Calculated properties

binary-encounter-Bethe (BEB) theory on Hartree-Fock orbitals with an ωB97M-V threshold run on gaseous Cr(CO)4(NMe3), name: tetracarbonyl(trimethylamine)chromium (remark: not checked against measurements; its ionization threshold is unsure) finished: total ionization cross section at an incident electron energy of 8 eV = 0.133 Å², total ionization cross section at an incident electron energy of 10 eV = 0.676 Å², total ionization cross section at an incident electron energy of 12 eV = 1.28 Å², total ionization cross section at an incident electron energy of 15 eV = 2.24 Å², total ionization cross section at an incident electron energy of 20 eV = 5.92 Å², total ionization cross section at an incident electron energy of 30 eV = 13.5 Å²
binary-encounter-Bethe (BEB) theory on G0W0 levels//ωB97X-D3(BJ) run on gaseous Si(vinyl)3, name: trivinylsilicon (remark: not checked against measurements) finished: total ionization cross section at an incident electron energy of 8 eV = 0.230 Å², total ionization cross section at an incident electron energy of 10 eV = 0.629 Å², total ionization cross section at an incident electron energy of 12 eV = 1.73 Å², total ionization cross section at an incident electron energy of 15 eV = 4.09 Å², total ionization cross section at an incident electron energy of 20 eV = 8.45 Å², total ionization cross section at an incident electron energy of 30 eV = 14.6 Å²
binary-encounter-Bethe (BEB) theory on G0W0 levels//ωB97X-D3(BJ) run on gaseous NbO(NH2), name: amidooxoniobium (remark: not checked against measurements) finished: total ionization cross section at an incident electron energy of 8 eV = 0.188 Å², total ionization cross section at an incident electron energy of 10 eV = 0.739 Å², total ionization cross section at an incident electron energy of 12 eV = 1.45 Å², total ionization cross section at an incident electron energy of 15 eV = 2.95 Å², total ionization cross section at an incident electron energy of 20 eV = 5.15 Å², total ionization cross section at an incident electron energy of 30 eV = 7.83 Å²
binary-encounter-Bethe (BEB) theory on G0W0 levels//ωB97X-D3(BJ) run on gaseous Nb(NH2), name: amidoniobium (remark: not checked against measurements) finished: total ionization cross section at an incident electron energy of 8 eV = 0.859 Å², total ionization cross section at an incident electron energy of 10 eV = 2.21 Å², total ionization cross section at an incident electron energy of 12 eV = 3.54 Å², total ionization cross section at an incident electron energy of 15 eV = 5.22 Å², total ionization cross section at an incident electron energy of 20 eV = 7.32 Å², total ionization cross section at an incident electron energy of 30 eV = 9.53 Å²
binary-encounter-Bethe (BEB) theory on G0W0 levels//ωB97X-D3(BJ) run on gaseous MgI, name: magnesium monoiodide (remark: not checked against measurements) finished: total ionization cross section at an incident electron energy of 8 eV = 0.0767 Å², total ionization cross section at an incident electron energy of 10 eV = 0.837 Å², total ionization cross section at an incident electron energy of 12 eV = 2.45 Å², total ionization cross section at an incident electron energy of 15 eV = 4.63 Å², total ionization cross section at an incident electron energy of 20 eV = 6.98 Å², total ionization cross section at an incident electron energy of 30 eV = 9.20 Å²
binary-encounter-Bethe (BEB) theory on G0W0 levels//ωB97X-D3(BJ) run on gaseous MgO, name: magnesium monoxide (remark: not checked against measurements; spin-contaminated) finished: total ionization cross section at an incident electron energy of 8 eV = 0.0291 Å², total ionization cross section at an incident electron energy of 10 eV = 0.437 Å², total ionization cross section at an incident electron energy of 12 eV = 0.921 Å², total ionization cross section at an incident electron energy of 15 eV = 1.80 Å², total ionization cross section at an incident electron energy of 20 eV = 2.89 Å², total ionization cross section at an incident electron energy of 30 eV = 4.05 Å²
binary-encounter-Bethe (BEB) theory on Hartree-Fock orbitals with an ωB97M-V threshold run on gaseous AsMe2(NEtMe), name: (ethylmethylamino)dimethylarsine (remark: not checked against measurements) finished: total ionization cross section at an incident electron energy of 8 eV = 0.0190 Å², total ionization cross section at an incident electron energy of 10 eV = 0.619 Å², total ionization cross section at an incident electron energy of 12 eV = 1.41 Å², total ionization cross section at an incident electron energy of 15 eV = 3.12 Å², total ionization cross section at an incident electron energy of 20 eV = 7.53 Å², total ionization cross section at an incident electron energy of 30 eV = 14.0 Å²
binary-encounter-Bethe (BEB) theory on G0W0 levels//ωB97X-D3(BJ) run on gaseous Hf(NMe2)3(OEt), name: tris(dimethylamido)(ethoxo)hafnium (remark: not checked against measurements) finished: total ionization cross section at an incident electron energy of 8 eV = 0.000894 Å², total ionization cross section at an incident electron energy of 10 eV = 1.07 Å², total ionization cross section at an incident electron energy of 12 eV = 2.76 Å², total ionization cross section at an incident electron energy of 15 eV = 6.50 Å², total ionization cross section at an incident electron energy of 20 eV = 15.1 Å², total ionization cross section at an incident electron energy of 30 eV = 27.4 Å²
binary-encounter-Bethe (BEB) theory on Hartree-Fock orbitals with an ωB97M-V threshold run on gaseous Cu(acac)(NH3), name: (acetylacetonato)(ammine)copper (remark: not checked against measurements; its ionization threshold is unsure) finished: total ionization cross section at an incident electron energy of 8 eV = 0.0827 Å², total ionization cross section at an incident electron energy of 10 eV = 0.620 Å², total ionization cross section at an incident electron energy of 12 eV = 1.20 Å²